Calculated properties

O substituting for C neighboring a Si monovacancy (OC–VSi) in zinc-blende silicon carbide (3C polytype, charge -1, spin 1/2, about Cs symmetry, nucleus: C with 3 Si at 1.83 Å, with the most spin) was studied in r2SCAN on HSE06 geometries, where its net spin on the atom (in its Voronoi cell) equals 0.641 electrons.